Calculated properties

When Rb3Tl2InO6 (C2/m, #12) is calculated with GGA-PBEsol, the bulk modulus is 85 GPa.